Simulation summary

With r2SCAN, we obtain for hexagonal LaPt₂Sn in P6₃/mmc a V/N of 22.2 Å³/atom.